DFT results

Within PET-MAD-S 1.6 (machine-learned potential), Y$_{5}$ScAl$_{4}$ (space group P4/mmm) is found to have a lowest optical phonon frequency at Γ (imaginary shown as negative) of 60.82 cm-1. Rh$_{3}$BSn (space group P4/mbm) was studied in PBEsol, where its lowest optical phonon frequency at Γ (imaginary shown as negative) equals 67.95 cm-1. MgAu$_{2}$AgAl$_{2}$ (space group P$\bar{3}$m1) was studied in PET-MAD-S 1.6 (machine-learned potential), where its lowest optical phonon frequency at Γ (imaginary shown as negative) equals 55.77 cm-1. Sc5Ir4In (space group P4/mmm) was studied in PBEsol, where its lowest optical phonon frequency at Γ (imaginary shown as negative) equals 43.34 cm-1. Within PET-OMat-S (machine-learned potential), Ti$_{4}$TaCo$_{5}$ (space group P4/mmm) is found to have a lowest optical phonon frequency at Γ (imaginary shown as negative) of 57.87 cm-1. SrPdP (space group P-6m2) was studied in SevenNet-0 (machine-learned potential), where its lowest optical phonon frequency at Γ (imaginary shown as negative) equals 77.49 cm-1. Ir8Rh2Co (space group C2/m) was studied in PBEsol, where its lowest optical phonon frequency at Γ (imaginary shown as negative) equals 113.9 cm-1. LaZrPd2 (space group P4/mmm) was studied in PET-OMat-S (machine-learned potential), where its lowest optical phonon frequency at Γ (imaginary shown as negative) equals 52.23 cm-1. Pd$_{2}$Au$_{4}$In$_{3}$ (space group C2/c) was studied in PBEsol, where its lowest optical phonon frequency at Γ (imaginary shown as negative) equals 28.87 cm-1. Within PBEsol, Pb$_{3}$CdSnS$_{5}$ (space group R3m) is found to have a lowest optical phonon frequency at Γ (imaginary shown as negative) of 36.08 cm-1. BaCdOPo (space group P6$_{3}$mc) was studied in PET-MAD-S 1.6 (machine-learned potential), where its lowest optical phonon frequency at Γ (imaginary shown as negative) equals 33.21 cm-1. ScRhCoIn (space group F$\bar{4}$3m) was studied in SevenNet-0 (machine-learned potential), where its lowest optical phonon frequency at Γ (imaginary shown as negative) equals 108.2 cm-1.